Simulation summary

compound  symmetry  functional  result
orthorhombic U(PO4)Cl  #63  r²SCAN+U  mean net atomic charge of U from Bader analysis 2.76 e; mean net atomic charge of P from Bader analysis 3.90 e; mean net atomic charge of O from Bader analysis -1.49 e; mean net atomic charge of Cl from Bader analysis -0.68 e
monoclinic KNaCoO3  #15  r²SCAN+U  K-site Vzz 2.04 ×10²¹ V/m²; ηQ(K) 0.64; magnitude of e²qQ/h at the K site 2.98 MHz; maximum potassium nuclear quadrupole resonance (NQR) frequency 1.59 MHz; Na-site Vzz 0.80 ×10²¹ V/m²; ηQ(Na) 0.95
Cs2BaAs2O6  C2/m  r²SCAN shifted to the HSE06 gap  index of refraction for b-polarized light (589 nm) 1.76; refractive index at 589 nm for light polarized at 11° to a 1.76; refractive index at 589 nm at 22° to the c axis 1.80
tetragonal ScRh2IrB  #123  r2SCAN  real part ε1 of the complex permittivity for 633 nm light 17; imaginary part of the dielectric function at 633 nm 26
orthorhombic Mg3Rh3In2  #47  r2SCAN  ratio of absorption cross-section to particle volume for a small sphere suspended in water at wavelengths of 400 to 700 nm 23 μm²/μm³; ratio of absorption cross-section to particle volume for a small sphere suspended in water at wavelengths of 700 to 1350 nm 6.3 μm²/μm³
monoclinic PbAmF7  #4  r2SCAN  effective mass of holes in the b direction 14 m0
cubic Ba3Rh4Sn4  #217  r2SCAN  real part ε1 of the complex permittivity for 633 nm light 3.6; imaginary part of the dielectric function at 633 nm 14
tetragonal YSc4Ru5  #123  r2SCAN  4d orbital population per Y atom (occupied states) 2.1; occupied Y 4d band centre relative to EF -1.97 eV; 3d orbital population per Sc atom (occupied states) 1.8; occupied Sc 3d band centre relative to EF -1.76 eV; 4d orbital population per Ru atom (occupied states) 7.6; occupied Ru 4d band centre relative to EF -1.59 eV
Rb2AgMgCl5  Cmc21  r²SCAN+rVV10 shifted to the HSE06 gap  absorption threshold for vertical transitions at α = 1 μm⁻¹ 4.60 eV; computed blueshift of the absorption onset from the bandgap 0.21 eV; absorption threshold for vertical transitions at α = 10 μm⁻¹ 6.96 eV; direct absorption coefficient at 589 nm 0.00 per μm; maximum theoretical PV efficiency for a 0.5-micrometer-thick absorber (direct absorption only) 0.0 %
Rb4Au6Se3S2  P31m  r²SCAN+rVV10  4p orbital population per Rb atom (occupied states) 6.0; occupied Rb 4p band centre relative to the VBM -10.74 eV; 5d orbital population per Au atom (occupied states) 9.6; occupied Au 5d band centre relative to the VBM -3.16 eV; 4p orbital population per Se atom (occupied states) 4.9; occupied Se 4p band centre relative to the VBM -1.91 eV
orthorhombic Fr2NaInBi2  #72  r²SCAN+rVV10  magnitude of e²qQ/h at the Bi site 511 MHz; maximum bismuth nuclear quadrupole resonance (NQR) frequency 85.2 MHz
CaFe3Si2  P63/mmc  r2SCAN  m(Ca) -0.05 μB; m(Si) -0.06 μB
monoclinic Fe3O2(BO3)  #10  r²SCAN+U  C11 286 GPa; C12 119 GPa; C13 135 GPa; C22 234 GPa; C23 114 GPa; C33 351 GPa
Rb2MgCl4  I4/mmm  r²SCAN+rVV10  me* (∥ ab) 0.41 m0; effective electron mass in the c direction 0.44 m0
rhombohedral Sc4IrZn2Al  #166  r2SCAN  mean imaginary part of the interband dielectric function from 800 to 2500 nm 31
cubic Sc2PdAl  #225  r2SCAN  average Bader volume of Sc 11.7 Å3; average Bader volume of Pd 27.5 Å3; average Bader volume of Al 24.5 Å3
FeCoNiAl  F-43m  r2SCAN  logarithmic derivative of the magnetic moment with respect to volume 0.43; K 182 GPa
tetragonal NbV2Ga2  #127  r2SCAN  reflectance at 450 nm 52 %; reflectance at 550 nm 52 %; reflectance at 633 nm 54 %; reflectance at 650 nm 55 %
orthorhombic Ca2YGaTe5  #36  r²SCAN+rVV10  E_form -1.38 eV atom⁻¹
rhombohedral KBiZn2Cl8  #148  HSE06  computed minimum direct band gap 4.65 eV; bandgap calculated with spin–orbit coupling (SOC) 3.43 eV; computed lowest direct energy gap with spin–orbit effects 3.48 eV
rhombohedral Ca3ScNi8  #160  r2SCAN  V/N 14.6 Å³/atom
T′-La2CuO4  I4/mmm  r2SCAN  me* (∥ ab) 0.52 m0
Mn3Zn22  C2/m  r2SCAN  intraband plasma frequency 3.66 eV; Fermi velocity vF (rms) 5.43 ×10⁵ m/s; interconnect figure of merit ρλ 21.7 ×10⁻¹⁶ Ω m²; minimum unscreened plasma frequency 2.86 eV; largest principal plasma frequency 4.02 eV; resistivity × MFP along the best axis 18.4 ×10⁻¹⁶ Ω m²
tetragonal TaNbS  #129  r2SCAN  imaginary part of the dielectric constant due to interband transitions at 0.5 eV 85; imaginary part of the dielectric constant due to interband transitions at 0.75 eV 56; imaginary part of the dielectric constant due to interband transitions at 1 eV 46; imaginary part of the dielectric constant due to interband transitions at 1.25 eV 36; imaginary part of the dielectric constant due to interband transitions at 1.5 eV 26; imaginary part of the dielectric constant due to interband transitions at 2 eV 17